Calculated properties

| Formula | System | Theory | Result |
|---|---|---|---|
| α-cristobalite SiO2(101) with a single-silanol density of 4.9 × 10^14 cm⁻² | etch step (*O)3Si(OH) + HBr(g) → (*O)3SiBr + H2O(g) (HBr replacing OH), 1.63 nm² cell | r²SCAN+rVV10 | ZPE(TS) − ZPE(adsorbed state) 0.09 eV; ZPE correction to E_TS (referenced to separated reactants) 0.14 eV; change in zero-point energy on adsorption, before reaction 0.05 eV; ZPE(separated products) − ZPE(separated reactants) 0.05 eV |
| otherwise H-saturated Si(001)(2×1) | reaction SiH3Cl(g) → SiH2Cl* + H* (dissociative adsorption) at the two atoms of one dimer (bare Ge and bare Ge), 2.36 nm² cell | r²SCAN+rVV10 | change in activation energy on including ZPE, with the adsorbed state as the initial state -0.04 eV; zero-point vibrational energy (ZPVE) correction to the TS energy, relative to the separated reactants -0.02 eV; zero-point vibrational contribution to ΔE_ads in the pre-reaction state 0.02 eV; zero-point vibrational contribution to the energy of reaction, with the separated reactants as the zero of energy and the product as the final state 0.02 eV |